zinc monoxide (space group P6$_{3}$mc), O-site N at a c-type TSD, b = [0001], line direction [0001], lowest-energy core found, one defect every 10.4 Å along the line / HSE06 on r2SCAN geometries (remark: the same calculation in r2SCAN missed its lab check in Si) / defect–dislocation binding energy at midgap E$_{F}$, q = +2 at the core and q = 0 in the bulk, positive for attraction 1.90 eV / binding energy to the dislocation in charge state +1 (positive = attractive) 3.05 eV / binding energy to the dislocation in charge state -1 (positive = attractive) 0.61 eV
a shorted capacitor of polar (Pca21) HfO2 (001) between B-ended TiB2(0001) electrodes, 8 cation planes thick, AlB2-type TiB2 strained to fit the film, abrupt single-domain model, polarization counted from cubic fluorite, at the interface that the polarization points toward / r2SCAN+rVV10 (remark: not checked against measurements; the film reconstructed here) / interfacial separation (outermost film cations to first electrode plane) 2.17 Å / electrode rumpling (first atomic layer) 0.45 Å / areal charge density σ of the nearer electrode half from Bader analysis -1.24 e/nm² / average net charge on the film's outermost oxygen atoms from Bader analysis -1.37 e / maximum protrusion of film oxygen beyond the film's outermost cations 0.75 Å
HfSiO4 (space group I41/amd), vacancy of Hf, in its lowest form at each charge / HSE06 (remark: not checked against measurements) / lowest principal value of the elastic dipole tensor for q = -2, E$_{F}$ = E$_{VBM}$ (positive = expansive) 4.1 eV / intermediate principal value of the force dipole tensor (elastic dipole, positive for dilation of the crystal) in the -2 charge state, E$_{F}$ at the valence band top 16.0 eV / P$_{max}$(q = -2, E$_{F}$ = E$_{VBM}$), largest eigenvalue of the elastic dipole tensor (positive = expansion) 17.2 eV
dehydrated a-SiO$_{2}$ (strained, exposed Si sites, 1.4 free OH nm⁻²), surface O atom (bonded to Si, and to Al of the adsorbate; 0.9 Å below the adsorbate-free surface's top heavy atom) beside reacted AlMe2Cl (split into CH3AlCl (on O) and CH3 (on Si)), θ = 0.69 nm⁻² / r2SCAN ΔSCF on r2SCAN+rVV10 geometries (remark: its lab check passed, but had no case like this; one small patch, and a learned potential made the glass; the surface is metastable, as it has a lower form; other products may be lower) / binding energy E$_{b}$ of the oxygen 1s level with respect to the vacuum level of the surface without adsorbates (calibrated to one measured line) 537.42 eV / O 1s relative binding energy (substrate line set to zero) -0.74 eV / initial-state component of the O 1s binding energy shift with respect to the substrate line -0.60 eV / O 1s final-state shift vs. the substrate line -0.14 eV